Computed values

With r2SCAN meta-GGA, we obtain for Si1 Ti1 Zn2 (P4/mmm, No. 123) a nearest-neighbour bond length d(Ti–Si) of 2.66 Å and a nearest-neighbour Zn–Zn distance of 2.66 Å.
Calculations on hcp Y (P63/mmc) with r2SCAN meta-GGA yield an Y local moment of 0.41 Bohr magnetons.
With r²SCAN+rVV10, we obtain for Cl6 In3 K1 (P2$_{1}$/c, No. 14) a mean net atomic charge of K from Bader analysis of 0.86 e, a mean net atomic charge of In from Bader analysis of 1.12 e and a mean net atomic charge of Cl from Bader analysis of -0.70 e.
Calculations on Cl6 Cr1 Cs1 Y1 (C2, No. 5) with r²SCAN+U+rVV10 yield a spin splitting between the valence band edges of 2.44 eV and an energy separation between the spin-up and spin-down conduction band minima of 1.46 eV.
With r²SCAN+rVV10, we obtain for Np1 Rb2 Sb1 Te4 (P2/m, No. 10) an energy offset ΔE to the next same-spin valence band of 0.00 eV.
Calculations on AgMg2InS4 (Cm) with r2SCAN meta-GGA yield a bulk-to-shear modulus ratio of 3.21, a v$_{l}$ of 4.72 km/s, a sound velocity v$_{T}$ (shear mode) of 2.21 km/s, a v$_{m}$ of 2.49 km/s, a Debye temperature of 259 K and a minimal lattice thermal conductivity (k$_{min}$) of 0.62 W m-1 K-1.
With r2SCAN meta-GGA, we obtain for Fe3 Pt7 (C2/m, No. 12) an elastic tensor component C$_{11}$ of 317 GPa, an elastic tensor component C$_{12}$ of 194 GPa, an elastic tensor component C$_{13}$ of 184 GPa, an elastic tensor component C$_{22}$ of 307 GPa, an elastic tensor component C$_{23}$ of 209 GPa and an elastic tensor component C$_{33}$ of 310 GPa.
With r2SCAN meta-GGA, we obtain for Ag1 Ba2 Sn6 (P$\bar{3}$m1, No. 164) an average Bader volume per Ba atom of 28.3 Å^3, an average Bader volume per Ag atom of 23.9 Å^3 and an average Bader volume per Sn atom of 31.1 Å^3.